Calculated properties

We ran r2SCAN on La substituting for Y in YScIr (P31m) (1 in 9) and found that its lattice parameter along the a axis is 7.150 Å, its unit-cell parameter c is 4.460 Å, its average nearest-neighbor distance at the 15-coordinate dopant site is 3.400 Å and its change in cell volume per atom is 0.871 %.
We ran HSE06+D3 on a sheet of ReSTe (P-1) (2 layers) and found that its cleaving energy is 0.34 J/m^2.